At the rev-vdW-DF2//r2SCAN+rVV10 level, the removal of one surface atom as CuCl(g) on initially unpassivated copper (110) surface with chlorine adsorbed to an areal density of 11.2 atoms/nm² (in-plane supercell area: 0.72 nm2) (remark: not checked against measurements; a rebuilt layer, which a real surface needn't reach; an upper bound) shows a removal energy of the most easily removed site found, with surface species providing any ligands of 2.48 eV.
According to RPBE//r2SCAN+rVV10, the removal of one surface atom as H2O(g) on rearranged fluorinated (110)-oriented rutile TiO2 surface with terminal and bridging F species, after adsorption of 5.2 × 10¹⁴ HF molecules/cm² (in-plane supercell area: 1.15 nm2) (remark: not checked against measurements; a rebuilt layer, which a real surface needn't reach; an upper bound; sensitive to the slab's thickness) has a removal energy of the most easily removed site found, with surface species providing any ligands of 0.49 eV.